(Ca, Si)-codoped w-AlN with Ca on 4.17% and Si on 4.17% of cation sites, zero stress, one Al44Ca2Si2N48 SQS supercell, coherent switching path through the planar layered-hexagonal structure; LDA (remark: the same calculation in r2SCAN+rVV10 missed its lab check; real films switch at far lower fields); intrinsic coercive field for forward switching, from the steepest slope of the energy path: 29.3 MV/cm; intrinsic Ec from the steepest slope of the path (backward): 29.5 MV/cm
w-AlN:Sc with Sc at 25% of cation sites, biaxially strained (+2%) (0001) film, single Al36Sc12N48 SQS, coherent polarization reversal through the layered hexagonal phase; LDA (remark: the same calculation in r2SCAN+rVV10 missed its lab check; real films switch at far lower fields); intrinsic coercive field for forward switching, from the steepest slope of the energy path: 14.1 MV/cm; intrinsic Ec from the steepest slope of the path (backward): 13.7 MV/cm
polar orthorhombic (Pca21) ZrO2 with Sc on 6.25% of the cation sites and compensating vacancies on 1.56% of the O sites, (001) film, -2% biaxial strain, Zr30Sc2O63 SQS cell, homogeneous polarization switching via the tetragonal phase; r2SCAN+rVV10 (remark: this method missed its lab check; real films switch at far lower fields); intrinsic coercive field for forward switching, from the steepest slope of the energy path: 8.4 MV/cm; intrinsic Ec from the steepest slope of the path (backward): 8.0 MV/cm
polar orthorhombic (Pca2_1) ZrO2, Ge on 6.25% of cation sites, dopants filling adjacent cation planes in turn, planes normal to the polar phase's c axis, uniform switching with interconversion of polar and spacer layers, Zr30Ge2O64 supercell, no external stress; r2SCAN (remark: the same calculation in r2SCAN+rVV10 missed its lab check; real films switch at far lower fields); intrinsic coercive field for forward switching, from the steepest slope of the energy path: 4.1 MV/cm; intrinsic Ec from the steepest slope of the path (backward): 6.7 MV/cm
wurtzite ZnO with Cd on 33.3% of the cation sites, stress-free, one quasi-random Zn32Cd16O48 cell, uniform polarization reversal through the layered hexagonal structure; PBEsol (remark: the same calculation in r2SCAN+rVV10 missed its lab check; real films switch at far lower fields); intrinsic coercive field for forward switching, from the steepest slope of the energy path: 15.7 MV/cm; intrinsic Ec from the steepest slope of the path (backward): 15.8 MV/cm
Zr-doped polar orthorhombic HfO2 (Pca2₁) with Zr on 75% of cation sites, zero external stress, single Zr24Hf8O64 SQS cell, concerted ferroelectric switching by O migration across the cation layers via Pbcm; r2SCAN+rVV10 (remark: this method missed its lab check; real films switch at far lower fields); intrinsic coercive field for forward switching, from the steepest slope of the energy path: 14.6 MV/cm; intrinsic Ec from the steepest slope of the path (backward): 14.6 MV/cm
polar orthorhombic (Pca21) ZrO2 with Ca on 3.12% of the cation sites and compensating vacancies on 1.56% of the O sites, (111) epitaxial film, biaxial strain of 0%, alloy modelled by one Zr31CaO63 SQS, spatially uniform switching where the spacer layers turn polar and the polar layers turn into spacers; PBEsol (remark: the same calculation in r2SCAN+rVV10 missed its lab check; real films switch at far lower fields); intrinsic coercive field for forward switching, from the steepest slope of the energy path: 8.2 MV/cm; intrinsic Ec from the steepest slope of the path (backward): 7.2 MV/cm
polar orthorhombic (Pca21) Hf0.5Zr0.5O2 with Ga on 6.25% of the cation sites and compensating vacancies on 1.56% of the O sites, Hf15Zr15Ga2O63 SQS (one configuration), (111) film strained biaxially by 0%, collective polarization reversal, anions crossing the cation planes, Pbcm-mediated; PBEsol (remark: the same calculation in r2SCAN+rVV10 missed its lab check; real films switch at far lower fields); intrinsic coercive field for forward switching, from the steepest slope of the energy path: 16.3 MV/cm; intrinsic Ec from the steepest slope of the path (backward): 15.9 MV/cm
polar orthorhombic (Pca21) HfO2 with Mg on 3.12% of the cation sites and compensating vacancies on 1.56% of the O sites, (001) epitaxial film, biaxial strain of -1%, alloy modelled by one Hf31MgO63 SQS, spatially uniform switching where the spacer layers turn polar and the polar layers turn into spacers; PBEsol (remark: the same calculation in r2SCAN+rVV10 missed its lab check; real films switch at far lower fields); intrinsic coercive field for forward switching, from the steepest slope of the energy path: 15.9 MV/cm; intrinsic Ec from the steepest slope of the path (backward): 13.7 MV/cm
w-ZnO:Mg with Mg at 16.7% of cation sites, biaxially strained (+2%) (0001) film, single Zn40Mg8O48 SQS, coherent polarization reversal through the layered hexagonal phase; r2SCAN+rVV10 (remark: this method missed its lab check; real films switch at far lower fields); intrinsic coercive field for forward switching, from the steepest slope of the energy path: 16.3 MV/cm; intrinsic Ec from the steepest slope of the path (backward): 16.3 MV/cm
w-GaN:B with B at 4.17% of cation sites, biaxially strained (0%) (0001) film, single Ga46B2N48 SQS, coherent polarization reversal through the layered hexagonal phase; r2SCAN (remark: the same calculation in r2SCAN+rVV10 missed its lab check; real films switch at far lower fields); intrinsic coercive field for forward switching, from the steepest slope of the energy path: 41.5 MV/cm; intrinsic Ec from the steepest slope of the path (backward): 41.5 MV/cm
w-Al0.67Sc0.33N:La with La at 8.33% of cation sites, biaxially strained (-2%) (0001) film, single Al28Sc16La4N48 SQS, coherent polarization reversal through the layered hexagonal phase; PBEsol (remark: the same calculation in r2SCAN+rVV10 missed its lab check; real films switch at far lower fields); intrinsic coercive field for forward switching, from the steepest slope of the energy path: 50.5 MV/cm; intrinsic Ec from the steepest slope of the path (backward): 48.6 MV/cm
polar Pca2₁ phase of HfO2 with 12.5 cat.% Al and compensating vacancies on 3.12% of O sites, the Al filling adjacent cation planes perpendicular to b in turn, uniform P → −P switching, O through the cation planes via Pbcm, unstressed Hf28Al4O62 cell; r2SCAN (remark: the same calculation in r2SCAN+rVV10 missed its lab check; includes an atom's hop to another site; real films switch at far lower fields); intrinsic coercive field for forward switching, from the steepest slope of the energy path: 19.0 MV/cm; intrinsic Ec from the steepest slope of the path (backward): 28.3 MV/cm
polar orthorhombic (Pca21) ZrO2 with Dy on 6.25% of the cation sites and compensating vacancies on 1.56% of the O sites, stress-free, one quasi-random Zr30Dy2O63 cell, uniform polarization reversal with the polar and spacer layers swapping roles; PBEsol (remark: the same calculation in r2SCAN+rVV10 missed its lab check; real films switch at far lower fields); intrinsic coercive field for forward switching, from the steepest slope of the energy path: 7.8 MV/cm; intrinsic Ec from the steepest slope of the path (backward): 5.6 MV/cm
charge-compensated La/Ge co-doped polar orthorhombic ZrO2 (Pca2_1) with La on 6.25% and Ge on 3.12% of cation sites and vacancies on 1.56% of O sites, stress-free, single Zr29La2GeO63 special quasirandom structure, collective polarization reversal through the nonpolar tetragonal intermediate; r2SCAN+rVV10 (remark: this method missed its lab check; probably an upper bound; real films switch at far lower fields); intrinsic coercive field for forward switching, from the steepest slope of the energy path: 8.1 MV/cm; intrinsic Ec from the steepest slope of the path (backward): 5.8 MV/cm
wurtzite GaN with 25% Sc on the cation sublattice, the Sc atoms filling neighboring basal planes in turn, stress: 0, cell: Ga36Sc12N48, polarization switching: homogeneous, path: via layered hexagonal; r2SCAN+rVV10 (remark: this method missed its lab check; real films switch at far lower fields); intrinsic coercive field for forward switching, from the steepest slope of the energy path: 36.9 MV/cm; intrinsic Ec from the steepest slope of the path (backward): 36.9 MV/cm
Pca2₁ ZrO2 with Gd on 3.12% and Nb on 3.12% of the cation sites, zero external stress, single Zr30GdNbO64 SQS cell, concerted ferroelectric switching by O migration across the cation layers via Pbcm; PBEsol (remark: the same calculation in r2SCAN+rVV10 missed its lab check; real films switch at far lower fields); intrinsic coercive field for forward switching, from the steepest slope of the energy path: 14.3 MV/cm; intrinsic Ec from the steepest slope of the path (backward): 14.6 MV/cm
polar orthorhombic (Pca21) HfO2 with In on 6.25% of the cation sites and compensating vacancies on 1.56% of the O sites, zero external stress, single Hf30In2O63 SQS cell, concerted ferroelectric switching by O migration across the cation layers via Pbcm; r2SCAN+rVV10 (remark: this method missed its lab check; real films switch at far lower fields); intrinsic coercive field for forward switching, from the steepest slope of the energy path: 20.3 MV/cm; intrinsic Ec from the steepest slope of the path (backward): 18.2 MV/cm
Pca2₁ HfO2 with La on 12.5% and Ta on 12.5% of the cation sites, zero external stress, single Hf24La4Ta4O64 SQS cell, concerted ferroelectric switching by O migration across the cation layers via Pbcm; LDA (remark: the same calculation in r2SCAN+rVV10 missed its lab check; the polar phase is strongly distorted; real films switch at far lower fields); intrinsic coercive field for forward switching, from the steepest slope of the energy path: 17.8 MV/cm; intrinsic Ec from the steepest slope of the path (backward): 17.7 MV/cm
polar orthorhombic (Pca21) ZrO2 with Gd on 12.5% of the cation sites and Ta on 12.5% of the cation sites, stress-free, one quasi-random Zr24Gd4Ta4O64 cell, uniform polarization reversal with the polar and spacer layers swapping roles; PBEsol (remark: the same calculation in r2SCAN+rVV10 missed its lab check; real films switch at far lower fields); intrinsic coercive field for forward switching, from the steepest slope of the energy path: 7.1 MV/cm; intrinsic Ec from the steepest slope of the path (backward): 10.1 MV/cm
polar orthorhombic (Pca21) Hf0.5Zr0.5O2 with Gd on 6.25% of the cation sites, Ge on 3.12% of the cation sites and compensating vacancies on 1.56% of the O sites, stress-free, one quasi-random Zr15Hf14Gd2GeO63 cell, uniform polarization reversal through the tetragonal structure; PBEsol (remark: the same calculation in r2SCAN+rVV10 missed its lab check; real films switch at far lower fields); intrinsic coercive field for forward switching, from the steepest slope of the energy path: 7.8 MV/cm; intrinsic Ec from the steepest slope of the path (backward): 6.1 MV/cm
Pca2₁ HfO2 with Sc on 3.12% and Nb on 3.12% of the cation sites, stress-free, single Hf30ScNbO64 special quasirandom structure, collective polarization reversal through the nonpolar tetragonal intermediate; PBEsol (remark: the same calculation in r2SCAN+rVV10 missed its lab check; real films switch at far lower fields); intrinsic coercive field for forward switching, from the steepest slope of the energy path: 17.6 MV/cm; intrinsic Ec from the steepest slope of the path (backward): 17.4 MV/cm
wurtzite AlN with Lu on 33.3% of the cation sites, (0001) film at +3% biaxial strain, one quasi-random Al32Lu16N48 cell, uniform polarization reversal through the layered hexagonal structure; LDA (remark: the same calculation in r2SCAN+rVV10 missed its lab check; real films switch at far lower fields); intrinsic coercive field for forward switching, from the steepest slope of the energy path: 14.0 MV/cm; intrinsic Ec from the steepest slope of the path (backward): 13.9 MV/cm
polar orthorhombic (Pca21) Hf0.5Zr0.5O2 with Y on 6.25% of the cation sites and compensating vacancies on 1.56% of the O sites, (001) film at +1% biaxial strain, one quasi-random Hf15Zr15Y2O63 cell, uniform polarization reversal through the tetragonal structure; LDA (remark: the same calculation in r2SCAN+rVV10 missed its lab check; the tetragonal structure is no minimum here, so the path may pass by others; real films switch at far lower fields); intrinsic coercive field for forward switching, from the steepest slope of the energy path: 10.2 MV/cm; intrinsic Ec from the steepest slope of the path (backward): 8.7 MV/cm